When orthorhombic aluminum oxide bromide (Pmmn) is calculated with r2SCAN+D3(BJ), the theoretical density is 4.165 g/cm3, the nearest-neighbor distance averaged over all atoms is 2.058 Å, the a-axis length is 3.273 Å, the unit-cell edge length b is 3.605 Å, the c-axis lattice parameter is 8.306 Å and the mean bond length between the Al site and its 4 nearest neighbours is 1.934 Å.

We ran DFT (r2SCAN) on tetragonal TiNi$_4$Al$_5$ (P4/mmm) ((001) in-plane biaxial strain of -1%) and found that its R at 589 nm is 51.72 %, its optical constant n at 589 nm is 2.404, its optical extinction coefficient at a wavelength of 589 nm is 2.886, its optical constant n at 193 nm is 1.757 and its optical extinction coefficient at a wavelength of 193 nm is 2.309.

When tetragonal Na$_6$PNbS$_8$ (P$\bar{4}$m2) is calculated with hybrid DFT (HSE06), the theoretical density is 1.332 g/cm3, the nearest-neighbor distance averaged over all atoms is 2.394 Å, the a-axis length is 9.704 Å, the c-axis lattice parameter is 6.863 Å and the mean first-shell distance at the Na site is 2.964 Å.

When hexagonal Ti$_4$InSn (P$\bar{6}$m2) is calculated with DFT (r2SCAN), the R at 589 nm is 54.95 %, the optical constant n at 589 nm is 3.324, the optical extinction coefficient at a wavelength of 589 nm is 3.289, the optical constant n at 193 nm is 1.846 and the optical extinction coefficient at a wavelength of 193 nm is 2.349.

We ran DFT (r2SCAN) on CoPd2Ni9 (I4/mmm) (I4/mmm order with 67% unlike pairs) and found that its V/N is 11 Å³/atom.

We ran DFT (r2SCAN) on trigonal PtCoCu$_2$Al$_6$ (P3m1) and found that its density of states within about 0.2 eV of the Fermi energy is 0.222 states/eV per atom.

We ran PET-OMat-S (machine-learned potential) on monoclinic Fe$_2$Mn (C2/m) (uniaxially strained by -1.5% along [010]) and found that its E$_{strained}$ − E$_{unstrained}$ is 0.877 meV/atom and its stress along the uniaxial loading direction (positive for tension) is -1.365 GPa.

In the lab, TiO2 (anatase, I41/amd) shows a band gap of 3.2 eV (bulk). We ran QSGW on ramsdellite TiO2 (Pnma) and found that its theoretical electronic band gap is 5.1 eV.

When Sn2ZrS4Te2 (P-3m1) (at 2 GPa) is calculated with HSEsol, the density of states within about 0.2 eV of the Fermi energy is 0.190 states/eV per atom.

We ran hybrid DFT (HSE06) on BeCd4S5 (I-4) (+2.25% biaxial strain in the (001) plane, other dimensions held) and found that its theoretical minimum direct band gap is 2.443 eV, its orientationally averaged effective hole mass (harmonic average) is 0.499 m0, its E$_{strained}$ − E$_{unstrained}$ is 8.675 meV/atom and its mean in-plane stress σ$_∥$ (positive = tensile) is 2.873 GPa.

When rhombohedral BaPd$_4$O$_8$ (R$\bar{3}$m) is calculated with SevenNet-l3i5 (machine-learned potential), the bulk modulus is 69 GPa.

We ran optB88-vdW on tetragonal TlAuSe (P4/nmm) (remark: doubtful: it relaxed to a cell whose proportions differ from the given one's by over 8%) and found that its ΔH$_f$ is -0.1 eV atom⁻¹.

When Ge3SiC4 (P-6m2) is calculated with r2SCAN+rVV10, the a-axis length is 3.183 Å, the c-axis lattice parameter is 13.74 Å, the theoretical density is 4.050 g/cm3 and the nearest-neighbor distance averaged over all atoms is 1.838 Å.

When triclinic Bi$_2$SO$_5$ (P1) (under 5 GPa pressure) is calculated with LC-ωPBE, the theoretical electronic band gap is 8.1 eV.

When cubic V$_3$Pd (Pm$\bar{3}$m) is calculated with WC, the density of states within about 0.2 eV of the Fermi energy is 1.662 states/eV per atom and the avg. Fermi velocity v$_F$ is 2.691 10⁵ m/s.

When Fe5GaSi2 (I4/mmm) (on the lattice of Fe5GaGe2) is calculated with DFT-PBEsol, the density of states within about 0.2 eV of the Fermi energy is 0.538 states/eV per atom, the spin polarization around the Fermi energy is 27.05 %, the largest local spin magnetic moment μ$_{spin}$ is 2.388 μB, the magnetocrystalline anisotropy energy (positive for an easy axis) is -0.008 meV/atom, the MAE density (easy axis if positive) is -0.115 MJ/m³ and the M$_{orb}$ for the most magnetic atomic species is 0.008 μB.